{"compound": "α-cristobalite SiO2(101) with 4.9 single silanols per nm²", "system": "reaction O-AlMeCl* + H2O → O-AlMe(OH)* + HCl (co-reactant's ligand exchange; following O-H* + AlMe2Cl → O-AlMeCl* + CH4; the grafted Al is bonded to one O and one OH of the surface), 1.63 nm² cell", "method": "r²SCAN+rVV10", "zero-point correction to the activation barrier (from the adsorbed state) [eV]": -0.03, "zero-point correction to the transition-state energy (relative to the separated reactants) [eV]": 0.08, "zero-point correction to the reaction energy (from the separated reactants to the separated products) [eV]": -0.06}